Computed values

r2SCAN+rVV10 gives tetragonal Ca1 Ge1 N2 (I-42d) an average volume per atom of 13.0 Å^3/atom.